Calculated properties

Formula & Case & Functional & Remark & Result \\
\hline
amorphous InGaZnO$_{4}$ cooled from the melt at 270 K/ps & O atom (neighbours Ga at 1.85 Å (which has 5 O), Zn at 1.99 Å (3 O), In at 2.10 Å (6 O); 2.76 Å from the defect) at an O vacancy holding one H (charge +1; as H on metal; the missing O was bonded to 2 In and 2 Zn; nearest metals Zn at 1.8 Å, Zn at 1.8 Å, In at 2.6 Å, In at 2.7 Å and Ga at 2.8 Å) & LAK on r²SCAN geometries & such values missed their lab check; a learned potential made the glass & oxygen-17 quadrupolar coupling C_Q 2.50 MHz; EFG asymmetry parameter η 0.85 \\
In-Ga-Zn oxide (amorphous, 1:1:2 metal atomic ratio) & O atom (bonded to 1 In, 1 Ga and 1 Zn; 2.80 Å from the defect) at an O vacancy (charge 0; the missing O was bonded to 1 Ga and 3 Zn; nearest metals Ga at 1.4 Å, Zn at 1.7 Å, Zn at 2.0 Å, Zn at 2.2 Å and In at 2.9 Å) & LAK on r²SCAN geometries & such values missed their lab check; a learned potential made the glass & oxygen-17 quadrupolar coupling C_Q 4.42 MHz \\